DFT results

Formula; Symmetry; Theory; Calculated Eg^dir [eV]
Ag2Te3; C2/c; HSE; 0.90
CsCd4As3; P4/mmm; HSE; 0.84
ScNiP; F-43m; HSE; 1.71
CsSiPTe; C2; r2SCAN+rVV10; 1.29